DFT results

- tetragonal Mn2Ge [I4/mmm]: DFT-r2SCAN energy relative to the most stable decomposition products 28 meV per atom, D(EF) 0.51 per eV per atom
- hexagonal strontium nickelate [P6_3/mmc]: r2SCAN+rVV10 net magnetic moment μ 0.00 Bohr magnetons per atom
- monoclinic TiCu2Na2Se4 [Cm]: DFT-PBE average volume per atom 23.6 Å^3/atom
- rhombohedral Ti3MnS6 [R-3]: r2SCAN+rVV10 volumetric mass density 3.62 g/cm³, energy relative to the most stable decomposition products -5 meV per atom, E_coh 5.20 eV/atom, D(EF) 0.42 per eV per atom
- orthorhombic manganese dioxide [Pbca]: r2SCAN+U elastic shear modulus 122 GPa, elastic modulus 307 GPa
- cubic Hg13Cs3 [Fm-3m]: DFT-r2SCAN net magnetic moment μ 0.00 Bohr magnetons per atom
- cubic Na2KSb [Fm-3m]: AFQMC on cohesion (against r2SCAN) AFQMC correction to the cohesive energy 0.05 eV/atom
- hexagonal UCaF6 [P-6]: DFT-r2SCAN average volume per atom 14.3 Å^3/atom